{"compound": "a-Ho0.9Zr0.1O1.55–4H-SiC interface", "method": "r2SCAN with hybrid band edges", "remark": "a learned potential made the glass; 4f levels left out", "valence band offset (VBO, barrier for holes) [eV]": 2.559}
{"compound": "junction between Mg0.3125Zn0.6875Se and ZnTe0.3125Se0.6875, pseudomorphic on GaAs(001)", "method": "HSE06 + spin-orbit coupling", "conduction band offset ΔEc (positive if lower in the first layer) [eV]": 0.060, "valence band offset ΔEv (positive if lower in the second layer) [eV]": -0.817, "theoretical band gap of the first layer [eV]": 2.591, "theoretical band gap of the second layer [eV]": 1.835}
{"compound": "orthorhombic Sr3Sn2O7 (100) grown on tetragonal BaCu2O2 (001)", "method": "r2SCAN+rVV10", "interface separation energy [J/m²]": 1.78, "minimum interfacial distance [angstrom]": 1.87, "interfacial dipole energy [eV]": -0.85}
{"compound": "Fe (110) coating on Y2Si2O7 (111) (thortveitite structure)", "method": "r2SCAN+rVV10", "remark": "the interface didn't stay intact; this method failed a lab check: a work of adhesion's change between two substrates", "work of interfacial separation per unit area [J/m²]": 1.64, "adhesion energy Wad (capped at twice the metal's surface energy) [J/m²]": 1.64, "contact angle [°]": 115}
{"compound": "tetragonal Ga2AsP (112) [zincblende (110)]/tetragonal CuInSe2 (110), lattice match 2", "method": "r2SCAN+rVV10 with HSE06 band edges", "remark": "not checked against measurements", "valence band offset ΔEv (positive if lower in the substrate) [eV]": 0.03, "conduction band offset ΔEc (positive if lower in the substrate) [eV]": 1.05}
{"compound": "orthorhombic Fe3Al2Si4 (001) grown on hexagonal LaSeF (0001)", "method": "r2SCAN+rVV10", "minimum interfacial distance [angstrom]": 2.36, "interfacial dipole energy [eV]": -0.58}
{"compound": "tetragonal FePt (001)/chalcopyrite MgGeAs2 (001) Schottky contact", "method": "r2SCAN+rVV10 with HSE06 band edges", "remark": "this method failed a lab check: a barrier's change between two metals on one substrate", "n-SBH [eV]": 1.38, "p-SBH [eV]": 0.13}
{"compound": "Zr3Au on top of diamond (001)", "method": "r2SCAN with HSE06 band edges", "remark": "this method failed its lab check", "n-SBH [eV]": 4.08, "p-SBH [eV]": 1.22}
{"compound": "a-Si0.8Dy0.2O1.9–4H-SiC interface", "method": "r2SCAN", "remark": "a learned potential made the glass", "volumetric mass density of the gate dielectric [g cm⁻³]": 3.296, "gate dielectric optical permittivity ε_opt": 2.390}
{"compound": "Pt (001) coating on Si2N2O (110) (sinoite structure)", "method": "r2SCAN+rVV10 with HSE06 band edges", "n-SBH [eV]": 4.57}
{"compound": "body-centered tetragonal In (101) grown on monoclinic As2S3 (010)", "method": "r2SCAN+rVV10", "minimum interfacial distance [angstrom]": 2.97, "interfacial dipole energy [eV]": -0.42}
{"compound": "Bi(0001) on WO3(001) (monoclinic tungsten trioxide structure)", "method": "r2SCAN+rVV10", "remark": "this method failed a lab check: a work of adhesion's change between two substrates", "work of interfacial separation per unit area [J/m²]": 0.47, "adhesion energy Wad (capped at twice the metal's surface energy) [J/m²]": 0.47, "contact angle [°]": 59}